Computed values

1. SrGaSO$_2$ (space group P4/mmm, No. 123): PET-OMat-S (machine-learned potential) bulk modulus 92 GPa
2. chalcopyrite AgGaSe$_2$: MACE-MPA-0 (machine-learned potential) bulk modulus 46 GPa; vs measured: bulk modulus = 54.8 GPa (chalcopyrite)
3. TaNbC$_2$ (space group Cm, No. 8): MACE-MPA-0 (machine-learned potential) bulk modulus 313 GPa
4. Sc$_2$InGaS$_6$ (space group R3, No. 146): SevenNet-l3i5 (machine-learned potential) bulk modulus 71 GPa